DFT results

At the rVV10 level, ordered Mo<sub>0.5</sub>W<sub>0.5</sub>Te<sub>2</sub> (C2/m, No. 12) (-0.5% uniaxial strain parallel to [010]) (remark: doubtful) shows a directionally averaged hole effective mass (harmonic mean) of 1.471 m_e.

According to PET-OMAD-S (machine-learned potential), GaAlSb2 (P-4m2) has an average volume per atom of 28.8 Å³ per atom.

According to DFT-PBEsol, ordered Ga<sub>0.75</sub>Al<sub>0.25</sub>N (Pm, No. 6) (at 16 GPa) has a m<sub>e</sub>* of 0.24 m_e.

At the DFT-PBEsol level, GeHf2N4 (P21/m) shows a density of 7.960 g cm⁻³, a nearest-neighbor distance averaged over all atoms of 1.941 Å, a unit-cell parameter a of 7.910 Å, a lattice parameter b of 3.348 Å, a unit-cell parameter c of 8.595 Å and a ∠(a, c) of the conventional cell of 117.1 degrees.